r²SCAN+rVV10 gives a free-standing (-111) film of 6 cation layers cut from monoclinic (P21/c) ZrO2 (bare, doped with 2 Al for Zr and 1 O vacancy per 44 Å² cell, dopants in the second cation layer) (remark: not checked against measurements) an effective coordination number averaged over Al sites of 5.45, a ⟨d<sub>bond</sub>⟩ of Al of 1.897 Å, an average Bader charge of Al of 2.52 e, a shortest interatomic distance d(Al–Al) of 3.20 Å, a shortest Al–V_O distance of 2.39 Å and an average bond vector change in regions remote from the dopants of 0.10 Å.

r²SCAN+rVV10 gives a slab model of the monoclinic HfO<sub>2</sub> (-111) surface (P21/c, free-standing, 6 cation layers) (2×1 cell, bare, doped with 2 Al for Hf and 1 O vacancy per 87 Å² cell, dopants in the middle layers) (remark: not checked against measurements) an effective coordination number averaged over Al sites of 4.85, a ⟨d<sub>bond</sub>⟩ of Al of 1.897 Å, an average Bader charge of Al of 2.51 e, a shortest interatomic distance d(Al–Al) of 2.89 Å, a shortest Al–V_O distance of 2.25 Å and an average bond vector change in regions remote from the dopants of 0.02 Å.